DFT results

Calculations on HfZr3CN3 (#25) with GGA-PBEsol yield a B0 of 264 GPa.
Calculations on Au2CuSbSe4 (#121) (at 0.5 GPa) with HSE yield a N(E) within ~0.2 eV of EF of 0.045 states/eV per atom.
With GGA-PBEsol, we obtain for ScGa6AlN8 (#111) an E_f of -0.80 eV per atom.
Calculations on NaLi2BiBr6 (#148) with r²SCAN yield a low-frequency dielectric constant of 11.2.
With HSE, we obtain for Sc2ZrRu3Si3 (Amm2) a calculated electronic band gap of 0.00 eV.
Calculations on Mg2Cd2ZnSe5 (Imm2) with DFT-LDA yield a mean atomic volume of 25.7 Å3/atom.
Calculations on PbGe4 (#160) with MS2 yield an E_f of 0.18 eV per atom.
Calculations on BaSrSi (#216) with MS-PBEl yield an E_f of -0.32 eV per atom.
With r²SCAN, we obtain for GaAl4P5 (#82) a mean atomic volume of 20.5 Å3/atom.
Calculations on Cu3Au-type Mn3Pt (+1.2% uniaxial strain along [110]) with PET-OMat-S (machine-learned potential) yield a lowest Γ-point phonon frequency excluding acoustic modes (imaginary reported as negative) of 131.2 cm-1.
Calculations on Ba4SiGeTe8 (Pm) with r²SCAN yield an E_f of -1.26 eV per atom.
Calculations on Ga2SeS (P3m1) (+1.5% uniaxial strain along [1-100], other dimensions held) with r2SCAN+D3(BJ) yield an average nearest-neighbor distance ⟨dNN⟩ of 2.397 Å, a d_min(Ga–first shell) of 2.358 Å and a maximum distance from Ga to its first-shell neighbors of 2.444 Å.